Calculated properties

Within HSE06, C on O's site next to Hf on Si's site in alpha-quartz SiO2 [P3221] (in its lowest form at each charge) (remark: depends on the cell's size; the pair may not be bound; the supercell may bias an open shell's anisotropy; its two charges lie on unlike sites or axes; not checked against measurements) is found to have a CTL (+1/0) referenced to the valence band edge, cell volume changed hydrostatically by -1.5% of 3.054 eV, a CTL (+1/0) referenced to the valence band edge, cell volume changed hydrostatically by +1.5% of 2.907 eV, an ε(+1/0) − E_VBM at -2% biaxial (001) strain of 3.057 eV, an ε(+1/0) − E_VBM at +2% biaxial (001) strain of 2.858 eV, an ε(+1/0) − E_VBM for the lowest-energy orientation under [100] uniaxial stress at -1% strain of 3.023 eV and an ε(+1/0) − E_VBM for the lowest-energy orientation under [100] uniaxial stress at +1% strain of 2.988 eV.

Within HSE06, the (V_{O} + Ca_{Al}) complex in sapphire (aluminium oxide) (charge +2, spin 1/2, about C1 symmetry, nucleus: Al with 6 O at 1.83 to 1.97 Å, 1.89 Å from the atom with the most spin) (remark: the isotropic part lacks core polarization) is found to have a smallest-magnitude principal value of the ²⁷Al hyperfine tensor of -20.4 MHz, a principal ²⁷Al hyperfine coupling of second-largest magnitude of -23.2 MHz and an aluminum-27 A-tensor principal value with the largest magnitude of -23.9 MHz.

Na on Al's site in wurtzite AlN [P63mc] (net spin 3 μB at charge +1 and 2 μB at charge 0) was studied in r2SCAN (remark: the spin is unsure; this method missed its lab check), where its ε(0/+1) − Ev equals 0.47 eV and its Ec − ε(0/+1) equals 4.44 eV.

BCl3 adsorbed on fluorinated rutile GeO2(110), with 5.6 terminal F and 5.6 bridging F per nm² (coverage 0.93 per nm², reacted: split into BFCl2 (with F from the surface, unbound) and Cl (on Ge), 1 B-Cl bond opened) was studied in HSE06-D3//r2SCAN+rVV10 (remark: not checked against measurements; depends on the slab's thickness; other products may be lower), where its reaction energy for chemisorption from the gas, with reaction at the surface (negative = exothermic) equals -0.85 eV.

An O atom (of a hydroxyl; neighbours Zn at 2.13 Å (which has 5 O), In at 2.21 Å (6 O), Zn at 2.21 Å (5 O); H at 0.965 Å; 0.96 Å from the defect) at interstitial H (charge -1; as a hydroxyl; nearest metals In at 2.7 Å, Zn at 2.7 Å, Zn at 2.7 Å, Ga at 2.9 Å and Zn at 3.0 Å) in amorphous In-Ga-Zn oxide (In:Ga:Zn = 2:1:2) was studied in r2SCAN ΔSCF (remark: a learned potential made the glass; metals trap two of the electrons, and in HSE06 such forms are almost never as stable as charge +1; includes a lasting rearrangement of the glass; without the cell's charged background, about 0.2 eV higher per unit of positive charge), where its O 1s core-level shift (CLS) from the mean O binding energy in the pristine film equals 1.07 eV.

Within r2SCAN, Pd_Si at a Lomer edge dislocation in Si (elemental silicon) [Fd3̄m] (Burgers vector 1/2⟨110⟩, line along ⟨110⟩, glide plane (001), core structure: 5/7 ring, one defect per 15.4 Å of line) (remark: not checked against measurements; the crystal between the cell's cores is strongly sheared) is found to have an ε(+1/0) − E_VBM in the bulk of 0.24 eV and an ε(0/-1) − E_VBM in the bulk of 0.66 eV.

Within PW6B95-D3(BJ)//ωB97X-D3(BJ), the reactant complex of the gas-phase protolysis WOF4 + (CH3)2NNH2 → WO(CH3N(CH3)NH)F3 + HF (singlet) (remark: not checked against measurements) is found to have a H − H(separated reactants) at 298 K of -104.0 kJ mol⁻¹.

Within rev-vdW-DF2, SiHCl3 adsorbed on Ru/Si-terminated CsCl-type RuSi(110) precovered with 3.1 PF3 per nm² (0.97 nm² cell) is found to have a Bader charge on the adsorbate (net) of 0.00 e, a ΔWF on adsorption of 0.11 eV and a highest harmonic wavenumber of the adsorbate of 2219 1/cm.

vacancy-compensated Mg-doped Pca2₁ HfO₂, Mg on 3.12% of cation sites and vacancies on 1.56% of O sites ((001)-oriented film at +2% epitaxial strain, biaxial, one Hf₃₁MgO₆₃ special quasirandom structure, uniform switching in which polar layers become spacers and vice versa) was studied in LDA (remark: not checked against measurements), where its polarization reversal barrier equals 24.8 meV per formula unit, its energy difference between the reversed and initial states at fixed dopant positions equals 13.6 meV per formula unit and its half of the polarisation reversal 2P_s along the c-axis equals 48.1 μC cm⁻².

The band of the antisymmetric Mo-O stretch of O bonded to Mo (mixed with the Si-O stretch of O bonded to Mo and Si; one mode per cell) at the reacting site after the step O-H* + MoO2Cl2 → O-MoO2Cl* + HCl on (0001) face of 4H-SiC with each surface silicon capped by a single OH group (simulation cell of 1.0 nm²) was studied in r2SCAN+rVV10 (remark: an idealized termination; the product may have lower forms), where its ω_harm equals 986 1/cm and its harmonic wavenumber with deuterium substituted for hydrogen equals 988 1/cm.

Within CCSD(T)//ωB97X-D3(BJ), e + WOCl₄(OH₂) → O + WCl₄(OH₂)+ + 2e (dissociative ionization, gas phase) (remark: not checked against measurements; some of this molecule's thresholds have a large triples correction) is found to have a 0 K thermochemical threshold energy of 13.84 eV.

Within r2SCAN, the (B_{Ga} + B_{Ga}) complex in wurtzite gallium(III) nitride (charge +1, C1 symmetry, local vibrational mode: the 2nd highest of 13 found about its light atoms) (remark: further local modes may be missing) is found to have a harmonic vibrational wavenumber of 927 1/cm and a harmonic LVM frequency with the defect's B pair as ¹⁰B–¹⁰B instead of ¹¹B–¹¹B of 958 1/cm.